DFT results

Within HSE, Al3 As2 In1 Sb2 (R3m, rhombohedral) (-2.25% (0001) biaxial strain, out-of-plane dimension fixed) is found to have a calculated band gap of 0.44 eV.
HfZrPtS6 (Cm) (on the lattice of HfZrPtSe6) was studied in rVV10, where its calculated band gap equals 1.09 eV.
C16H24Cl2N2O4 (P-1, triclinic) (+2% (001) biaxial strain, out-of-plane dimension fixed) was studied in vdW-DF-cx, where its calculated band gap equals 1.59 eV.
InB4NP4 (R3m) (on the lattice of GaB4NP4) was studied in HSE, where its calculated band gap equals 0.00 eV.
C3 Nb1 Ta3 W2 (P3m1, trigonal) (P3m1 configuration, 12% heteroatomic pairs) was studied in r²SCAN, where its calculated band gap equals 0.00 eV.
In7GaP2As6 (Pmm2) (-1% biaxial strain in the (001) plane) was studied in HSE, where its calculated band gap equals 0.71 eV.
InGa3Al3Sb7 (R3m) was studied in HSE03+SOC, where its calculated band gap equals 0.34 eV.
Within HISS, Rb2TlTb3S6 (C2/m) (at 0.5 GPa) (remark: doubtful: the k-points may have missed a band edge, or a crossing of bands) is found to have a calculated band gap of 3.29 eV.
Within HSE, Mg3Cd2HgTe6 (Cm) is found to have a calculated band gap of 1.79 eV.
Within HSE, Ga5 N2 P1 Sb2 (R3m, rhombohedral) (at the lattice parameters of Ga5N2PAs2) is found to have a calculated band gap of 0.00 eV.
Within HSE, La1 Mg1 Ni2 Sb2 (P-3m1, trigonal) (at the lattice parameters of MgLaNi2As2) is found to have a calculated band gap of 0.00 eV.
Within GGA-PBEsol, As1 C1 Nb1 Zr1 (P-3m1, trigonal) (+2.4% (10-10) biaxial strain, out-of-plane dimension fixed) is found to have a calculated band gap of 0.00 eV.
Ag1 Ti1 (Imma, orthorhombic) was studied in r²SCAN, where its calculated band gap equals 0.00 eV.
Cu3 La1 O4 (Pm-3n, cubic) (at p = 4 GPa) was studied in HSE, where its calculated band gap equals 0.00 eV.
Within GW (G0W0 from HSE06), C6Br4O6Ru2 (C2/m) (at 4 GPa) is found to have a calculated band gap of 4.78 eV.
Within HSE12, B1 K3 Sb2 (C2/c, monoclinic) (at the lattice parameters of K3BAs2) is found to have a calculated band gap of 1.75 eV.